Calculated properties

RPBE//rev-vdW-DF2 predicts that dissociation of adsorbed CHOH into COH* and H* on Si-terminated C54 TiSi2(111) has an energy barrier for the surface reaction from the adsorbed initial state of 0.68 eV.
HSE06 hybrid DFT predicts that As(O) in baddeleyite-type hafnia (on O bonded to 3 Hf at 2.08 Å on average, magnetization 0 μB per cell at charge +1 and 1 μB per cell at charge 0) (remark: it has rearranged away from the named sites; one charge is never the lowest (negative U)) has a configuration-coordinate difference ΔQ between the q = +1 and q = 0 equilibrium geometries of 5.23 amu^½ Å and a maximum atomic displacement between charge states +1 and 0 of 0.48 Å.